Computed values

At the r2SCAN meta-GGA level, CaPbTe2 (P4/mmm) shows a formation energy of -1.21 eV per atom.
According to BEEF-vdW, AuIn3As2S2 (P-4m2) has a formation energy of -0.25 eV per atom.
According to SevenNet-0 (machine-learned potential), HfNbO4 (Pc) has a formation energy of -2.94 eV per atom.
According to HSE06 hybrid DFT, VIr4Ni3 (I4/mmm) has a formation energy of -0.14 eV per atom.